Computed values

Compound & Symmetry & Case & Theory & Remark & Result \\
\hline
YLuLa$_6$O$_2$ & #123 & (1,1) superlattice & SevenNet-l3i5 (machine-learned potential) & - & bulk modulus 54 GPa \\
NbSeTe & - & sheet & r²SCAN+rVV10 & doubtful & work function 5.2 eV \\
NiTe (nickel monotelluride) & - & freestanding sheet, 180°-twisted bilayer, Te-on-Ni stacking & r²SCAN & - & work function 4.7 eV \\
Zn$_2$GaMg & #12 & - & MACE-MPA-0 (machine-learned potential) & - & shear modulus (Hill average) 10.26 GPa; Young's modulus (Hill average) 28.90 GPa; highest zone-centre vibration of the computed cell 249.5 cm⁻¹; Poisson's ratio (Hill average) 0.408; longitudinal speed of sound in a polycrystal 3.527 km/s; transverse speed of sound in a polycrystal 1.387 km/s \\
YCoBi2 & P4/nmm & - & GGA-PBEsol & - & magnetic moment 0.2 μB per atom \\
Pt$_3$PdCoNiGe$_6$ & #6 & - & HSE & - & density of states within about 0.4 eV of the Fermi level 0.143 states/eV per atom \\
Au$_2$InSn & #187 & (1,1) superlattice & r²SCAN & - & bulk modulus 88 GPa \\
NbCoNi$_4$ & #216 & - & GGA-PBEsol & - & magnetic moment 0.3 μB per atom \\
Nd$_2$MnReGe$_2$ & #115 & (1,1) superlattice & PET-OMat-S (machine-learned potential) & - & elastic Debye temperature 244.8 K \\
Co4CuAg & P4/mmm & 1 + 1 superlattice & GGA-PBEsol & - & theoretical band gap 0.0 eV \\
BiSeI (bismuth selenide iodide) & #186 & - & DFT-LDA & - & bulk modulus 31 GPa \\
ZrTaNbN & #99 & (1,1) superlattice & LAK & - & formation energy -0.9 eV per atom \\
Ag2AlGaO4 & R-3m & 1 + 1 superlattice & GGA-PBEsol & - & volume 11 Å³ per atom \\
SnAt2 & - & sheet, two layers, turned 180°, At over At & rVV10 & - & theoretical band gap 1.3 eV \\
NbS$_2$H & - & freestanding sheet, parallel-stacked bilayer, S on top of H & HSE06+D3 & - & theoretical smallest direct gap 3.007 eV; binding energy of the two layers 0.311 J/m² \\
BaGa$_3$Ge & #107 & - & GGA-PBEsol & - & theoretical band gap 0.0 eV \\
TaNbB3 & Amm2 & 1 + 1 superlattice & PBEsol+DMFT & - & largest lasting moment of a d shell in the paramagnet 0.070 μB; largest instantaneous moment of a d shell 1.681 μB; mass enhancement of the quasiparticles 1.033 \\
Rh$_3$Mg$_2$In & #123 & - & r²SCAN+D3(BJ)-ATM & - & formation energy -0.5 eV per atom \\
FeRuSi$_4$ & #123 & (1,1) superlattice & PET-OMat-S (machine-learned potential) & - & elastic constant C44 80.72 GPa; Poisson's ratio (Hill average) 0.262; longitudinal speed of sound in a polycrystal 7.321 km/s; transverse speed of sound in a polycrystal 4.157 km/s; elastic Debye temperature 576.5 K \\
Sr$_2$AgMg & #11 & - & r²SCAN+D3(BJ) & - & density of states within about 0.4 eV of the Fermi level 0.755 states/eV per atom \\
In$_4$HgSeS$_2$ & #10 & - & r²SCAN & - & theoretical band gap 0.0 eV \\
TiMnV$_4$Mo$_2$ & #59 & (2,2) superlattice & GGA-PBEsol & - & volume 14 Å³ per atom \\
D03-ordered triiron aluminide & - & - & WC & - & volume 11 Å³ per atom \\
MgNbFeCo & #129 & (1,1) superlattice & GGA-PBEsol & - & formation energy 0.0 eV per atom \\